Calculated properties

Task: estimate the r²SCAN ΔSCF on r²SCAN+rVV10 geometries result for a surface In atom (bonded to 3 P, and to N of the adsorbate; 0.3 Å below the adsorbate-free surface's top heavy atom; one of 2 alike) beside the adsorbed product of the step N2H4 → NHNH2* + H* (N2H4 dissociates at a bond to H) on clean (110)-oriented InP surface (coverage 0.68 × 10¹⁴ cm⁻²) (remark: its lab check passed, but had no case like this; its calibration, in a metal, may not carry over; the product may have lower forms).
Answer: BE(In 3d5/2) relative to E<sub>vac</sub> of the surface prior to adsorption (single-line experimental calibration) 449.10 eV